DFT results

clean Ru(0001) surface, surface Ru atom (bonded to 9 Ru, and to Al of the adsorbate; level with the adsorbate-free surface's top heavy atom; one of 2 alike) beside reacted AlCl3 (split into AlCl2 (on Ru) and Cl (on Ru)), coverage 0.99 per nm²
functional: r2SCAN+rVV10
remark: other products may be lower
min. Ru-Ru bond distance: 2.57 Å
d$_{max}$(Ru–Ru): 2.76 Å
surface–adsorbate Ru–Al bond length: 2.55 Å